Simulation summary

low-density a-InGaZnO4 model with ρ = 5.53 g·cm⁻³, O atom (bonded to 2 In and 1 Ga; 3.34 Å from the defect) at an O vacancy holding two H (charge +2; as one H on metal and a hydroxyl; the missing O was bonded to 1 In and 2 Ga; nearest metals Ga at 1.7 Å, In at 2.2 Å, Ga at 2.5 Å, Zn at 3.0 Å and Ga at 3.5 Å) by r2SCAN (remark: not checked against measurements; a learned potential made the glass; without the cell's charged background, about 0.2 eV higher per unit of positive charge; with the core hole its sign may differ) → initial-state contribution to the O 1s binding energy shift from the average over O atoms in the defect-free film 0.05 eV, O 1s binding energy shift in the initial-state approximation, relative to the same atom without the defect 0.00 eV
amorphous In-Ga mixed oxide with a molar In-to-Ga ratio of 2:1, O atom (bonded to 4 In; 3.03 Å from the defect) at an O vacancy (charge 0; the missing O was bonded to 3 In and 1 Ga; nearest metals In at 1.7 Å, In at 2.0 Å, Ga at 2.2 Å, In at 2.7 Å and Ga at 3.3 Å) by r2SCAN (remark: not checked against measurements; a learned potential made the glass; includes a lasting rearrangement of the glass; with the core hole its sign may differ) → initial-state contribution to the O 1s binding energy shift from the average over O atoms in the defect-free film 0.21 eV, O 1s binding energy shift in the initial-state approximation, relative to the same atom without the defect 0.09 eV
non-crystalline In–Ga–Zn oxide with [In]:[Ga]:[Zn] = 2:1:1, O atom (neighbours Ga at 2.03 Å (which has 5 O), In at 2.03 Å (4 O), In at 2.14 Å (5 O), In at 2.39 Å (7 O); 2.75 Å from the defect) at an O vacancy (charge +2; the missing O was bonded to 3 In and 1 Zn; nearest metals In at 2.4 Å, Zn at 2.5 Å, In at 2.6 Å, In at 2.6 Å and In at 3.4 Å) by r2SCAN (remark: not checked against measurements; a learned potential made the glass; without the cell's charged background, about 0.2 eV higher per unit of positive charge; with the core hole its sign may differ) → initial-state contribution to the O 1s binding energy shift from the average over O atoms in the defect-free film 0.40 eV, O 1s binding energy shift in the initial-state approximation, relative to the same atom without the defect 0.60 eV
amorphous In-Zn mixed oxide with a molar In-to-Zn ratio of 2:1, O atom (neighbours In at 2.11 Å (which has 4 O), In at 2.16 Å (6 O), In at 2.17 Å (5 O), In at 2.33 Å (6 O); 2.71 Å from the defect) at interstitial H (charge -1; as H on metal; nearest metals In at 1.8 Å, In at 2.1 Å, In at 2.7 Å, Zn at 3.1 Å and Zn at 3.4 Å) by r2SCAN (remark: not checked against measurements; a learned potential made the glass; usually not the lowest form at this charge; without the cell's charged background, about 0.2 eV higher per unit of positive charge; with the core hole its sign may differ) → initial-state contribution to the O 1s binding energy shift from the average over O atoms in the defect-free film 0.16 eV, O 1s binding energy shift in the initial-state approximation, relative to the same atom without the defect -0.32 eV
non-crystalline In–Ga–Zn oxide with [In]:[Ga]:[Zn] = 3:1:1, O atom (bonded to 2 In and 2 Ga; 3.82 Å from the defect) at interstitial H (charge +1; as a hydroxyl; nearest metals Zn at 2.4 Å, Zn at 2.4 Å, In at 2.6 Å, Zn at 2.8 Å and Zn at 2.9 Å) by r2SCAN (remark: not checked against measurements; a learned potential made the glass; without the cell's charged background, about 0.2 eV higher per unit of positive charge; with the core hole its sign may differ) → initial-state contribution to the O 1s binding energy shift from the average over O atoms in the defect-free film 0.56 eV, O 1s binding energy shift in the initial-state approximation, relative to the same atom without the defect -0.07 eV